Calculated properties

Formula; Space group; System; Theory; Volume V from the Hammer–Hansen–Nørskov functional (RPBE) [Å^3/atom]; E_form (GGA-RPBE) [eV per atom]; Maximum local magnetic moment (RPBE) [μB]
CuF3; R-3c; compare: mixture; RPBE; 13.02; -1.268; 0.86